DFT results

compound  symmetry  system  theory  remark  result
baddeleyite-type hafnium oxide  -  Au in an interstitial position, spin-polarized, total moment 0 μB at charge state +3 and 1 μB at charge state +2  HISS  one charge is never the lowest (negative U); such barriers missed their lab check, and real ones can be far lower  Eb (Marcus), electron capture, q = +3 0.96 eV
diamond cubic Si  Fd-3m  B on Si's site next to In on Si's site, net spin 0 μB at charge 0 and 1 μB at charge -1  HISS  the spin is unsure; such barriers missed their lab check, and real ones can be far lower  Eb (Marcus), electron capture, q = 0 0.62 eV; hole capture barrier from Marcus theory (initial charge state -1) 0.01 eV